{"formula": "aminated monoclinic HfO2(001), with 3.8 bridging NH2 and 3.8 bridging OH per nm²", "case": "surface Hf atom (bonded to 6 O; 1.7 Å below the adsorbate-free surface's top heavy atom) beside intact adsorbed hexafluoroacetylacetone (enol), coverage 0.95 per nm²", "xc": "r2SCAN ΔSCF on r2SCAN+rVV10 geometries", "remark": "its lab check passed, but had no case like this; the surface is metastable, as it has a lower form; at best metastable, as a reacted form is lower; a bond of the surface opens; less sure for a transition metal in a compound", "Hf 4f7/2 chemical shift referenced to the substrate's own Hf 4f7/2 line [eV]": 0.04, "initial-state Hf 4f7/2 chemical shift referenced to the substrate signal [eV]": -0.12, "final-state relaxation term in BE(Hf 4f7/2) − BE(substrate Hf 4f7/2) [eV]": 0.16}